PBEsol run on AlGa2Li (P4/mmm) finished: room-temperature resistivity = 5.9 uOhm cm
PBEsol run on Th3TlN (Pm-3m) finished: room-temperature resistivity = 24.0 uOhm cm